Computed values

At the PBE0-D3(BJ) level, gaseous Mo(OMe)5 shows a d_min(Mo-O), central atom to ligand of 1.850 Å, a longest Mo-O bond length, centre to ligand of 1.929 Å, a q(Mo) of the central atom, IAO of 1.76 e and a Bader partial charge on the Mo centre of 2.60 e. At the rev-vdW-DF2//r²SCAN+rVV10 level, the reaction Hf(HCOO)3* + Cl* → Hf vacancy + HfCl(HCOO)3(g) at a top Hf atom (originally bonded to 4 O and 3 Cl) on Cl-terminated m-HfO₂(-111) (9.2 Cl nm⁻²) (1.31 nm² cell) (remark: not checked against measurements; includes the strain of a crowded layer; may include a rearrangement of the surface) shows an energy to desorb the etch product of 2.73 eV. According to harmonic transition-state theory on rev-vdW-DF2, the reaction Ru(CH2CHCHCH)* → Ru* + CH2CHCHCH* on Ru(0001) (remark: this method missed its lab check on barriers) has a decadic logarithm of the forward rate coefficient in s⁻¹ at 200 °C of 8.2, a decadic logarithm of the forward rate coefficient in s⁻¹ at 300 °C of 9.0, a decadic logarithm of the forward rate coefficient in s⁻¹ at 400 °C of 9.6 and a log10 of the reverse reaction rate per site in s⁻¹ at unit coverages and 300 °C of 7.0. According to ωB97M-V/SMD//B3LYP-D4, the second transition state in the aqueous oxidation of the Ge-Si bond of Ge(SiH3)(OH)2-SiH3 (a cluster model of SiGe) by H2O2 (4 further explicit waters, etchant at 1 mol/L, multistep oxidation; at this point: Ge-O forms, Ge-Si breaks, O-O breaks and 3 H transfers) has a bond order (Wiberg) of the Ge–Si linkage to the departing fragment of 0.37, an IAO-derived charge of the germanium center of 0.65 e, a net atomic charge of the leaving Si from IAO population analysis of 0.84 e and a Wiberg index of the developing Ge···O bond of 0.19. According to HSE06, W-site Hf in free-standing 2H-WS₂ single layer (remark: the spin is unsure; may be a broken-symmetry spin state; such sites, shapes and spins missed their lab check) has a net spin magnetic moment (q = 0) of 0.0 μB. At the ωB97M-V//ωB97X-D3(BJ) level, the dissociation of FeO(OH) into Fe(OH) and O in the gas phase (remark: not checked against measurements; unsure, as CCSD(T) disagrees; a ground state's spin is unsure) shows a dissociation energy at 0 K of 4.36 eV. According to r2SCAN, a Zn atom (bonded to 5 O; 3.76 Å from the defect) at an O vacancy (charge +2; the missing O was bonded to 2 In and 2 Zn; nearest metals In at 1.6 Å, Zn at 2.8 Å, In at 2.8 Å, Zn at 3.2 Å and Zn at 3.2 Å) in amorphous InZnO_x (In/Zn = 1/3) (remark: such values missed their lab check; a learned potential made the glass; includes a lasting rearrangement of the glass) has a zinc-67 quadrupolar coupling C_Q of 17.4 MHz and an asymmetry parameter η of the electric field gradient tensor of 0.89. According to r²SCAN+rVV10, a short-circuited SrRuO₃/BaTiO₃/SrRuO₃ (001) capacitor with a tetragonal P4mm film and SrO-terminated electrodes (17 cation planes thick, ending in TiO2, cubic perovskite SrRuO3 strained to fit the film, abrupt single-domain model, planes counted from the interface that the polarization points away from) (remark: not checked against measurements) has an average atoms-in-molecules (AIM) charge per cation in cation layer 1 of 2.30 e, an average atoms-in-molecules (AIM) charge per cation in cation layer 2 of 1.56 e, an average atoms-in-molecules (AIM) charge per cation in cation layer 3 of 2.30 e, an average atoms-in-molecules (AIM) charge per cation in cation layer 4 of 1.56 e, an average atoms-in-molecules (AIM) charge per cation in cation layer 5 of 2.30 e and an average atoms-in-molecules (AIM) charge per cation in cation layer 6 of 1.56 e.